formula, space group, theory, remark, result
tetragonal Zr2Bi, I4/mmm, r2SCAN, elastically unstable, elastic tensor component C11 130 GPa; elastic tensor component C12 93.0 GPa; elastic tensor component C13 82.8 GPa; elastic tensor component C33 163 GPa; elastic tensor component C44 -1.1 GPa; elastic tensor component C66 81.2 GPa
monoclinic ordered GeI1.5Br0.5, C2/m, r²SCAN+rVV10, -, centroid of the occupied Br 4p PDOS (E_VBM = 0) -2.65 eV
monoclinic Nb2RhIrSn2, Pm, r2SCAN, -, Sn 5s electron count per atom (filled states) 1.3; centroid of the occupied Sn 5s PDOS (E_VBM = 0) -7.68 eV; Sn 5p electron count per atom (filled states) 2.9; centroid of the occupied Sn 5p PDOS (E_VBM = 0) -2.69 eV
monoclinic C8H19AlCl2N2, P2_1, r²SCAN+rVV10, -, compression modulus 9 GPa
hexagonal Ba3ZrRu2O9, P6_3/mmc, HSE06, -, highest Ru on-site moment magnitude within atom-centered spheres 0.89 μB
monoclinic TaRhSi, P2_1/m, r2SCAN, -, formation energy per atom -0.9 eV per atom
orthorhombic CaPd3Bi, Imma, r2SCAN, -, Ca 3d projected DOS at the Fermi level (states/eV per Ca atom) 0.14; Pd 4d projected DOS at the Fermi level (states/eV per Pd atom) 0.23; Bi 6s projected DOS at the Fermi level (states/eV per Bi atom) 0.056; Bi 6p projected DOS at the Fermi level (states/eV per Bi atom) 0.37
trigonal LaAcNi2Sb2, P-3m1, r2SCAN, -, imaginary part of the dielectric constant due to interband transitions at 3 eV 10; imaginary part of the dielectric constant due to interband transitions at 5 eV 12